Computed values

Formula; Symmetry; System; Method; Remark; E_f [eV]
SrZn2Al6; P4/mmm; neutral antisite Sr on the Al sublattice (site 1 of 3), 36-atom host supercell, chemical potentials taken from the elemental phases; HSE; doubtful: it includes the strain energy of another functional's geometry; 1.25
Ta2NbRh2Co7; P4mm; neutral Nb vacancy, 48-atom host supercell, chemical potentials taken from the elemental phases; r²SCAN; -; 4.13
CsAlCl4 (caesium tetrachloroaluminate); Pnma; neutral Cl vacancy (site 1 of 3), 24-atom host supercell, chemical potentials taken from the elemental phases; r²SCAN; -; 4.14
Sc3In3Ga2N8; Cm; neutral antisite In on the Ga sublattice (5-fold site), 48-atom host supercell, chemical potentials taken from the elemental phases; GGA-PBEsol; -; 0.53
RhPtPdSn; Pmmm; neutral Rh-on-Sn antisite, 32-atom cell, from the pure elements; r²SCAN; -; 2.38
Y2Pd5Si2; P4/mmm; neutral Ar at an interstitial site, 36-atom host supercell, chemical potentials taken from the elemental phases; GGA-PBEsol; -; 7.70
Y5Pd4Ga; P4/mmm; neutral B at an interstitial site, 40-atom host supercell, chemical potentials taken from the elemental phases; SG4; doubtful: it includes the strain energy of another functional's geometry; 0.76
HfTiIr2Co2Zn2; P-4m2; neutral Ir vacancy, 32-atom host supercell, chemical potentials taken from the elemental phases; HSE; doubtful: it includes the strain energy of another functional's geometry; 2.91
W2AgCuAl8; P312; neutral W vacancy (next to 3 Ag and 9 Al), 36-atom host supercell, chemical potentials taken from the elemental phases; GGA-PBEsol; -; 0.35
TaNb6C3N4; Cm; neutral B at an interstitial site, 42-atom host supercell, chemical potentials taken from the elemental phases; r²SCAN+SOC; doubtful: it includes the strain energy of another functional's geometry; -1.90
Ca2La4As3N2; I4/mmm; neutral As vacancy (8-fold site), 33-atom host supercell, chemical potentials taken from the elemental phases; DFT-LDA; doubtful: it includes the strain energy of another functional's geometry; 3.97
UNi4Sn; F-43m; neutral Sn vacancy, 24-atom host supercell, chemical potentials taken from the elemental phases; GGA-PBEsol; -; 0.40